{"compound": "Fe₂Ir₉Ni", "space_group": "P4/mmm", "method": "mBEEF", "density of states within about 0.4 eV of the Fermi level [states/eV per atom]": 1.103}